Simulation summary

Within DFT-HSE06, the (110) face of Pd5Sn (Cmme) (4.5-Å-thick slab) is found to have a work function Φ of 5.0 eV.
Within WC, the (001) surface of AuAsTe (C2/m) (11.8 Å film) is found to have a work function Φ of 4.7 eV.
Within DFT-PBEsol, the (110) face of B2 VRu (Pm-3m) (10.5-Å-thick slab) is found to have a work function Φ of 4.8 eV.
Within DFT-r2SCAN, the (10-10) face of Hf3IrAu2Al3 (P-62m) (5.8-Å-thick slab) is found to have a work function Φ of 3.6 eV.
The (101) face of Zr3Fe2Cu (P4/mmm) (8.9-Å-thick slab) was studied in DFT-PBEsol, where its work function Φ equals 3.8 eV.
Within vdW-DF3-opt2, the (100) face of Hf2Mo3Si4 (P2_1/c) (12.5-Å-thick slab) is found to have a work function Φ of 4.8 eV.
Within vdW-DF-C09, the (11-20) face of Rh3Cu (R-3m) (13.3-Å-thick slab) is found to have a work function Φ of 4.6 eV.
Within DFT-PBEsol, the (001) face of CoPd2 (C2/m) (17.8-Å-thick slab) is found to have a work function Φ of 4.9 eV.
Within DFT (LDA), a two-dimensional (2D) nanosheet of MoVS3Se (Cm) (2 monolayers) (remark: doubtful) is found to have a work function Φ of 6.1 eV.
Within AM05, P substituting for Se (3-fold site) in a sheet of PtTa2S2Se4 (8.33% P) (remark: doubtful) is found to have a work function Φ of 5.4 eV.
The (100) face of Co5Cu2 (Immm) (6.2-Å-thick slab) was studied in DFT-PBEsol, where its work function Φ equals 4.6 eV.
Within DFT-PBEsol, the (11-20) face of V4InAlC2 (P-6m2) (4.4-Å-thick slab) is found to have a work function Φ of 4.2 eV.
The (001) surface of RuSbAs (P21/c) (11.4 Å film) was studied in HISS+SOC, where its work function Φ equals 4.9 eV.
Within r²SCAN+SOC, the (100) surface of Ir2Zn2B (P4/mbm) (5.7 Å film) is found to have a work function Φ of 4.5 eV.
The (10-10) face of Y3PtZn3Si2 (P-62m) (5.9-Å-thick slab) was studied in r²SCAN+D3(BJ)-ATM, where its work function Φ equals 3.1 eV.
The (110) face of ZrPdNiSn (F-43m) (4.5-Å-thick slab) was studied in vdW-DF3-opt2, where its work function Φ equals 4.4 eV.
The (010) surface of CoPS (Pmn21) (13.1 Å film) was studied in DFT-PBEsol, where its work function Φ equals 5.1 eV.
Within DFT-HSE06, the (100) surface of MgLaPdSi2 (I-4m2) (12.5 Å film) is found to have a work function Φ of 3.8 eV.
Within DFT (LDA), the (110) face of Ru2AlSi (P4/mmm) (4.1-Å-thick slab) is found to have a work function Φ of 5.1 eV.
The (001) surface of Ni3Al (Pmmn) (4.3 Å film) was studied in DFT (LDA), where its work function Φ equals 5.0 eV.
A sheet of Zr3TiTe8 (R-3m) (1 layer) was studied in r²SCAN+D3(BJ), where its work function Φ equals 5.0 eV.
Within DFT-r2SCAN, a (10-10)-cut slab of YCuPb (ca. 8 Å thick, outermost copper exchanged for nickel) is found to have a work function Φ of 4.5 eV.
The (10-10) face of Y3As2Bi (P-3m1) (10.7-Å-thick slab) was studied in WC, where its work function Φ equals 3.8 eV.
Within DFT-r2SCAN, the (10-10) face of CaZnSn (P6_3mc) (12.0-Å-thick slab) is found to have a work function Φ of 4.2 eV.
The (001) face of Pt8Ge (I4/mmm) (7.9-Å-thick slab) was studied in SCAN+rVV10, where its work function Φ equals 5.7 eV.
The (110) face of Ru2IrSi3 (P4/mmm) (10.4-Å-thick slab) was studied in DFT-r2SCAN, where its work function Φ equals 4.9 eV.
The (110) surface of Ta8Rh (I4/mmm) (13.6 Å film) was studied in EV93, where its work function Φ equals 4.3 eV.
The (11-20) surface of SnGe3 (R-3) (15.5 Å film) was studied in DFT (LDA), where its work function Φ equals 4.5 eV.
Within DFT-r2SCAN, the (110) surface of Pt3CuAl2 (P4/mmm) (8.0 Å film) is found to have a work function Φ of 5.0 eV.
The (001) face of Ta3Nb8 (C2/m) (12.4-Å-thick slab) was studied in DFT-HSE06, where its work function Φ equals 3.7 eV.
A (110) film of Ca4Al2N (about 8 Å thick (on the ordered crystal's own axes), with Sr for the outermost Ca) was studied in DFT-r2SCAN, where its work function Φ equals 2.4 eV.
The (100) face of Sr2CoOsO6 (I4/m) (8.2-Å-thick slab) was studied in DFT-PBEsol (remark: doubtful), where its work function Φ equals 4.5 eV.